Simulation summary

tungsten pentafluoride (WF₅) in C2/c; r²SCAN+U+rVV10 and HSE06; highest polar longitudinal optical phonon frequency: 748 cm-1
SrMnF6 in R-3; r²SCAN+U and HSE06; highest polar longitudinal optical phonon frequency: 710 cm-1
molybdenite (molybdenum disulfide) in P6₃/mmc; r²SCAN and r²SCAN+rVV10; highest polar longitudinal optical phonon frequency: 471 cm-1
La₃ONSe₂ in C2/m; DFT (r2SCAN); highest polar longitudinal optical phonon frequency: 583 cm-1
Cs₃PtH₅ in P4/mbm; DFT (r2SCAN); highest polar longitudinal optical phonon frequency: 1712 cm-1
bismuth metasilicate (Bi₂SiO₅) in C2/c; DFT (r2SCAN); highest polar longitudinal optical phonon frequency: 985 cm-1
Mn₃O₂F₄ in P4₂/mnm; r²SCAN+U and HSE06; highest polar longitudinal optical phonon frequency: 711 cm-1
Ba₃InRhO₆ in R3̄c; DFT (r2SCAN); highest polar longitudinal optical phonon frequency: 564 cm-1